DFT results

Q: What does HISS give for HfWTi2Si4 (Pmm2, No. 25)?
A: The bulk modulus B is 172 GPa.

Task: estimate the HSE06 result for SnGa4O7 (Pc, No. 7) (remark: doubtful: it includes the strain energy of another functional's geometry).
Answer: ΔH_f -1.73 eV per atom

Task: estimate the HSE06 result for SnGeSc4Se8 (R3m, No. 160).
Answer: calculated E_gap 1.47 eV

Q: What does r2SCAN give for Zr2TiWSi4 (Pm, No. 6) ((001)-plane biaxial strain: +2.25%)?
A: The length of lattice vector a is 5.232 Å, the b lattice parameter is 3.825 Å, the c lattice constant is 6.529 Å, the crystal density is 6.697 g/cm³, the mean NN distance is 2.561 Å and the d_min(W–first shell) is 2.602 Å.

Q: What does r2SCAN give for LaAg7O12 (Im-3, No. 204)?
A: The mean atomic volume is 12.2 Å³/atom.

Task: estimate the HSE06 result for Mg2GaAl2 (P2/m, No. 10).
Answer: ΔH_f -0.02 eV per atom

Q: What does WC give for In7GaAs4Bi4 (Pm, No. 6)?
A: The calculated E_gap is 0.00 eV.

Q: What does MACE-MPA-0 (machine-learned potential) give for Ni6Al5Sn (Cmmm)?
A: The G_VRH is 47.69 GPa, the Hill Young's modulus E_H is 130.2 GPa, the Poisson's ratio from the Hill-averaged bulk and shear moduli is 0.365, the longitudinal sound speed in the polycrystalline material is 5.812 km/s, the shear sound speed (polycrystalline) is 2.680 km/s and the elastic-constant Debye temperature T_D is 386.0 K.